DFT results

Ru(0001)-p(2×2)-O (θ = 1/4, hcp sites), surface Ru atom (bonded to H and 9 Ru; 1.2 Å below the adsorbate-free surface's top heavy atom; one of 2 alike) beside intact adsorbed ZrCp(NMe2)3, adsorbed at an areal density of 0.99/nm² by r2SCAN ΔSCF on r2SCAN+rVV10 geometries (remark: its lab check passed, but had no case like this) → ruthenium 3d5/2 electron binding energy below the Fermi level after calibration against a single experimental peak 279.56 eV, Ru 3d5/2 chemical shift referenced to the substrate's own Ru 3d5/2 line -0.44 eV, Ru 3d5/2 initial-state shift vs. the substrate line -0.42 eV, final-state contribution to the Ru 3d5/2 core-level shift relative to the substrate peak -0.02 eV